Simulation summary

| Crystal | Space group | System | Method | Remark | Result |
|---|---|---|---|---|---|
| PS2 | C2/m | - | PBEsol+D3(BJ) | - | softest optical mode frequency at q = 0 (negative if unstable) -112.9 1/cm |
| MgAl2TiO6 | R3 | -1.2% uniaxial strain along [0001] | PBEsol+DMFT | - | largest lasting magnetic moment of any d shell in the paramagnetic regime 0.000 Bohr magnetons; largest instantaneous d-shell moment m_inst 1.156 Bohr magnetons |
| orthorhombic TaMoB2 | Amm2 | - | OFR2 | - | calculated band gap E_g 0.00 eV |
| trigonal RbNaTeCl6 | P312 | under uniaxial strain of -3.6% in the [1-100] direction, other dimensions fixed | r2SCAN | without LO-TO splitting | highest-frequency Γ mode without LO–TO splitting 282 1/cm |
| TaCuAl2 | P4/mmm | - | HSE06 | doubtful: it includes the strain energy of another functional's geometry | ΔE_f -0.31 eV per atom |
| TiMoGe | I4/mmm | - | r2SCAN | - | electronic density of states near the Fermi level (within about 0.2 eV) 0.617 states/eV per atom; free-carrier plasma energy averaged over all directions 4.245 eV; intraband plasma frequency ω_p (E ∥ ab) 4.233 eV; ħω_p,c 4.268 eV; orientationally averaged ρλ figure of merit 12.77 10⁻¹⁶ Ω m²; bulk resistivity × MFP, basal plane 12.91 10⁻¹⁶ Ω m² |
| monoclinic Ag2MnSiS3Se | Cm | - | LAK | - | largest local magnetic moment (spin contribution) 4.420 Bohr magnetons |
| tetragonal LiZn2InO4 | I-42m | - | MACE-MPA-0 (machine-learned potential) | - | softest optical mode frequency at q = 0 (negative if unstable) 123.6 1/cm |
| cubic Na2Pt | Fm-3m | - | PBEsol | - | softest optical mode frequency at q = 0 (negative if unstable) 147.4 1/cm |
| tetragonal Sc2RuIn | P4/mmm | under 1 GPa | r2SCAN | - | electronic density of states near the Fermi level (within about 0.2 eV) 0.316 states/eV per atom; Fermi-surface average of v_F 6.292 10⁵ m/s |
| trigonal Hf2PtS6 | P-3m1 | - | HISS | - | calculated band gap E_g 1.83 eV |
| CsTiO6I | P312 | - | GW (G0W0@PBE) | - | calculated minimum direct band gap 4.191 eV |
| MgAu2Al | Fm-3m | - | LDA | - | cell volume per atom 16.1 Å3/atom |
| tetragonal FeCo2NiN | P4/mmm | - | r²SCAN+rVV10 | - | net magnetization 1.33 Bohr magnetons per atom |
| triclinic In2SnTe3S2 | P1 | - | PET-OMAD-S (machine-learned potential) | - | Hill shear modulus 7.38 GPa; polycrystalline Young's modulus (Hill) 19.41 GPa; highest Γ-point phonon frequency of the simulation cell 312.5 1/cm; Poisson's ratio (Hill) 0.315; longitudinal acoustic velocity (polycrystalline average) 2.433 km s⁻¹; aggregate shear-wave velocity V_S 1.264 km s⁻¹ |
| Pb3GeS4 | R-3m | on the lattice of Pb3SnS4 | HSE06 | - | calculated minimum direct band gap 0.869 eV |
| orthorhombic RuCu | Amm2 | - | PBEsol | without LO-TO splitting | highest-frequency Γ mode without LO–TO splitting 259 1/cm |
| Ag3TiF7 | R3m | - | HSE12s | - | calculated minimum direct band gap 3.916 eV |
| monoclinic W5Nb3 | Pm | - | TPSS | doubtful: it includes the strain energy of another functional's geometry | ΔE_f 0.15 eV per atom |
| tetragonal MgRuAs | P4/nmm | - | PBEsol | - | K_0 110 GPa |
| TiZr | I4/mmm | - | r²SCAN+SOC | - | cell volume per atom 20.1 Å3/atom |
| tetragonal ScTaO4 | I41md | - | HSE06+BSE | - | binding energy of the lowest zero-momentum exciton 0.544 eV; E_X (lowest bright state) 4.541 eV; index of refraction at 589 nm (excitons included) 2.308 |
| monoclinic TlCu3S2 | C2/m | - | HISS | - | cell volume per atom 18.5 Å3/atom |
| monoclinic NaCdI3 | C2/m | - | vdW-DF2 | doubtful | directionally averaged hole effective mass (harmonic mean) 1.006 mₑ |